formula  symmetry  system  method  remark  result
(10-10)-oriented TiNbC2 surface  R-3m, rhombohedral  slab thickness = 5.4 Å  PBE  -  work function 4.01 eV
(110)-oriented BaSrBiCl surface  P4/mmm, tetragonal  slab thickness = 9.9 Å  PBE+D3(BJ)  -  ionization potential 3.13 eV
InAlPSb  Pmm2, orthorhombic  In_Sb×, 32-atom host supercell, chemical potentials taken from the elemental phases  revTPSS  doubtful: it includes the strain energy of another functional's geometry  formation energy 1.58 eV
Mg4Zn4Te5Se3  Pm, monoclinic  -  PET-OMat-S+D3(BJ) (machine-learned potential)  -  volume 28.1 Å³/atom